Simulation summary

SevenNet-0 (machine-learned potential) gives IrScO4(010) surface (P21/c, #14) (film thickness 7.6 Å) a surface energy of 1.12 J/m².
DFT (r2SCAN) gives Co3FeGe(110) surface (Cmcm, #63) (film thickness 7.6 Å) a surface energy of 2.17 J/m².
MACE-MPA-0 (machine-learned potential) predicts that Sc5Si3(101) surface (I4/mcm, #140) (film thickness 4.8 Å) has a surface energy of 1.16 J/m².
rev-vdW-DF2 gives AlInScY(110) surface (F-43m, #216) (film thickness 10.0 Å) (remark: doubtful: it includes the strain energy of another functional's geometry) a surface energy of 1.17 J/m².
DFT (r2SCAN) predicts that Ag2Au2La(101) surface (I4/mmm, #139) (film thickness 11.5 Å) has a surface energy of 1.06 J/m².
DFT (r2SCAN) predicts that the (001) surface of VSn (I4/mmm) (7.4 Å film) has a surface energy of 0.68 J/m².
r²SCAN+SOC predicts that Ga3Ba2Si(11-20) surface (P-6m2, #187) (film thickness 6.5 Å) (remark: doubtful: it includes the strain energy of another functional's geometry) has a surface energy of 0.80 J/m².
HSE12 gives Zr8Sc(10-10) surface (P6/mmm, #191) (film thickness 14.9 Å) (remark: doubtful: it includes the strain energy of another functional's geometry) a surface energy of 2.16 J/m².